Computed values

compound; case; theory; remark; total electron ionization cross section at 8 eV [Å²]; total electron ionization cross section at 10 eV [Å²]; total electron ionization cross section at 12 eV [Å²]; total electron ionization cross section at 15 eV [Å²]; total electron ionization cross section at 20 eV [Å²]; total electron ionization cross section at 30 eV [Å²]
gaseous TiCl; name: titanium monochloride; binary-encounter-Bethe (BEB) theory on Hartree-Fock orbitals with an ωB97M-V threshold; "not checked against measurements; Hartree-Fock's electronic state may differ from DFT's"; 0.296; 0.834; 1.39; 2.73; 4.51; 6.37
gaseous Zn(NEt2)2; name: bis(diethylamido)zinc; binary-encounter-Bethe (BEB) theory on Hartree-Fock orbitals with an ωB97M-V threshold; not checked against measurements; 0.282; 1.19; 2.02; 4.29; 10.1; 19.1
gaseous BCl2(NH3); name: amminedichloroboron; binary-encounter-Bethe (BEB) theory on Hartree-Fock orbitals with an ωB97M-V threshold; not checked against measurements; 0.259; 0.630; 1.02; 2.52; 5.07; 8.57
gaseous BaBr; name: barium monobromide; binary-encounter-Bethe (BEB) theory on Hartree-Fock orbitals with an ωB97M-V threshold; "not checked against measurements; too low, as an outer core shell is left out"; 3.18; 4.31; 5.94; 7.90; 9.81; 11.2
gaseous LuBr2; name: lutetium dibromide; binary-encounter-Bethe (BEB) theory on Hartree-Fock orbitals with an ωB97M-V threshold; "not checked against measurements; Hartree-Fock's electronic state may differ from DFT's"; 0.178; 0.535; 1.12; 3.44; 6.55; 9.88
gaseous Sc(SH); name: (sulfanyl)scandium; binary-encounter-Bethe (BEB) theory on Hartree-Fock orbitals with an ωB97M-V threshold; "not checked against measurements; Hartree-Fock's electronic state may differ from DFT's; a ground state's spin is unsure; spin-contaminated"; 0.692; 1.51; 2.72; 4.37; 6.41; 8.35
gaseous InMePh; name: methyl(phenyl)indium; binary-encounter-Bethe (BEB) theory on Hartree-Fock orbitals with an ωB97M-V threshold; not checked against measurements; 0.239; 0.879; 2.12; 4.19; 8.31; 14.1
gaseous Rh(EtCp)(cod); name: (1,5-cyclooctadiene)(ethylcyclopentadienyl)rhodium; binary-encounter-Bethe (BEB) theory on Hartree-Fock orbitals with an ωB97M-V threshold; "not checked against measurements; Hartree-Fock's electronic state may differ from DFT's"; 0.317; 1.13; 2.77; 6.53; 14.8; 27.5
gaseous SnMe(OMe)2; name: dimethoxo(methyl)tin; binary-encounter-Bethe (BEB) theory on Hartree-Fock orbitals with an ωB97M-V threshold; not checked against measurements; 0.00262; 0.262; 0.619; 1.88; 4.97; 9.82
gaseous Cr(CO)5; name: pentacarbonylchromium; binary-encounter-Bethe (BEB) theory on Hartree-Fock orbitals with an ωB97M-V threshold; "not checked against measurements; its ionization threshold is unsure; Hartree-Fock's electronic state may differ from DFT's"; 0.00693; 0.282; 0.767; 1.42; 3.32; 8.27
gaseous Mo(MeCp)(CO)2; name: dicarbonyl(methylcyclopentadienyl)molybdenum; binary-encounter-Bethe (BEB) theory on Hartree-Fock orbitals with an ωB97M-V threshold; "not checked against measurements; its ionization threshold is unsure; Hartree-Fock's electronic state may differ from DFT's"; 0.126; 0.966; 2.35; 4.30; 8.67; 15.8
gaseous Ta(NtBu)(OH); name: (tert-butylimido)(hydroxo)tantalum; binary-encounter-Bethe (BEB) theory on Hartree-Fock orbitals with an ωB97M-V threshold; "not checked against measurements; Hartree-Fock's electronic state may differ from DFT's; spin-contaminated"; 0.478; 1.26; 2.29; 4.13; 8.26; 14.1
gaseous GeMe2Br; name: bromodimethylgermanium; binary-encounter-Bethe (BEB) theory on Hartree-Fock orbitals with an ωB97M-V threshold; not checked against measurements; 0.0153; 0.339; 0.945; 2.67; 5.88; 10.1
gaseous AlEt; name: ethylaluminium; binary-encounter-Bethe (BEB) theory on Hartree-Fock orbitals with an ωB97M-V threshold; not checked against measurements; 0.192; 1.02; 1.72; 3.04; 5.28; 7.99
gaseous Ru(NMe2)2; name: bis(dimethylamido)ruthenium; binary-encounter-Bethe (BEB) theory on Hartree-Fock orbitals with an ωB97M-V threshold; "not checked against measurements; Hartree-Fock's electronic state may differ from DFT's"; 0.202; 0.733; 1.77; 3.76; 8.21; 14.8
gaseous SiCpMe2; name: (cyclopentadienyl)dimethylsilicon; binary-encounter-Bethe (BEB) theory on Hartree-Fock orbitals with an ωB97M-V threshold; not checked against measurements; 0.215; 0.883; 1.84; 3.68; 8.07; 14.4
gaseous ZnEt(NHtBu); name: (tert-butylamido)(ethyl)zinc; binary-encounter-Bethe (BEB) theory on Hartree-Fock orbitals with an ωB97M-V threshold; not checked against measurements; 0.0332; 0.417; 1.04; 2.80; 7.34; 14.1
gaseous Ge(NHMe)(NEtMe); name: (ethylmethylamido)(methylamido)germanium; binary-encounter-Bethe (BEB) theory on Hartree-Fock orbitals with an ωB97M-V threshold; not checked against measurements; 0.0294; 0.988; 2.06; 3.87; 7.95; 13.9
gaseous TiCl(NH3); name: amminechlorotitanium; binary-encounter-Bethe (BEB) theory on Hartree-Fock orbitals with an ωB97M-V threshold; "not checked against measurements; Hartree-Fock's electronic state may differ from DFT's; a ground state's spin is unsure"; 0.621; 1.18; 2.10; 3.76; 5.95; 8.74
gaseous Ag(PF3); name: (trifluorophosphine)silver; binary-encounter-Bethe (BEB) theory on Hartree-Fock orbitals with an ωB97M-V threshold; "not checked against measurements; Hartree-Fock's electronic state may differ from DFT's"; 0.348; 0.881; 1.30; 1.93; 3.34; 6.07
gaseous Ti(NEt2); name: (diethylamido)titanium; binary-encounter-Bethe (BEB) theory on Hartree-Fock orbitals with an ωB97M-V threshold; "not checked against measurements; its ionization threshold is unsure; Hartree-Fock's electronic state may differ from DFT's; a ground state's spin is unsure"; 1.12; 2.07; 3.04; 4.77; 8.29; 13.2
gaseous Ir(MeCp)(C4H6); name: (butadiene)(methylcyclopentadienyl)iridium; binary-encounter-Bethe (BEB) theory on Hartree-Fock orbitals with an ωB97M-V threshold; "not checked against measurements; Hartree-Fock's electronic state may differ from DFT's"; 0.217; 1.03; 2.58; 5.50; 11.4; 20.3
gaseous Ge(NMe2)2; name: bis(dimethylamido)germanium; binary-encounter-Bethe (BEB) theory on Hartree-Fock orbitals with an ωB97M-V threshold; not checked against measurements; 0.0669; 0.619; 1.63; 3.31; 7.29; 13.3
gaseous MgH(tBu); name: (tert-butyl)hydridomagnesium; binary-encounter-Bethe (BEB) theory on Hartree-Fock orbitals with an ωB97M-V threshold; not checked against measurements; 0.0149; 0.537; 1.21; 2.92; 6.35; 10.9
gaseous Ni(C2Me2)(CO)3; name: (2-butyne)tricarbonylnickel; binary-encounter-Bethe (BEB) theory on Hartree-Fock orbitals with an ωB97M-V threshold; "not checked against measurements; its ionization threshold is unsure; Hartree-Fock's electronic state may differ from DFT's"; 0.0688; 0.293; 0.749; 1.65; 4.37; 10.3
gaseous Ti(OEt)3; name: triethoxotitanium; binary-encounter-Bethe (BEB) theory on Hartree-Fock orbitals with an ωB97M-V threshold; "not checked against measurements; Hartree-Fock's electronic state may differ from DFT's"; 0.0807; 0.232; 0.506; 2.23; 6.96; 14.6
gaseous SbEt; name: ethylantimony; binary-encounter-Bethe (BEB) theory on Hartree-Fock orbitals with an ωB97M-V threshold; not checked against measurements; 0.0650; 0.935; 2.00; 3.43; 5.87; 8.93
gaseous SiCl(NH2)2; name: diamidochlorosilicon; binary-encounter-Bethe (BEB) theory on Hartree-Fock orbitals with an ωB97M-V threshold; not checked against measurements; 0.0476; 0.346; 0.690; 1.93; 4.31; 7.79
gaseous MoCp2(NH2)2; name: diamidobis(cyclopentadienyl)molybdenum; binary-encounter-Bethe (BEB) theory on Hartree-Fock orbitals with an ωB97M-V threshold; "not checked against measurements; Hartree-Fock's electronic state may differ from DFT's"; 0.558; 1.84; 3.78; 7.06; 13.6; 23.3
gaseous TiCp(NH2); name: amido(cyclopentadienyl)titanium; binary-encounter-Bethe (BEB) theory on Hartree-Fock orbitals with an ωB97M-V threshold; "not checked against measurements; Hartree-Fock's electronic state may differ from DFT's"; 0.240; 0.838; 2.04; 3.80; 7.34; 12.4
gaseous GaMe(nPr); name: methyl(propyl)gallium; binary-encounter-Bethe (BEB) theory on Hartree-Fock orbitals with an ωB97M-V threshold; not checked against measurements; 0.242; 0.660; 1.22; 2.48; 5.74; 10.3
gaseous Hf(NH2)(NMe2)2; name: amidobis(dimethylamido)hafnium; binary-encounter-Bethe (BEB) theory on Hartree-Fock orbitals with an ωB97M-V threshold; "not checked against measurements; Hartree-Fock's electronic state may differ from DFT's"; 0.816; 1.57; 2.73; 4.85; 9.49; 16.3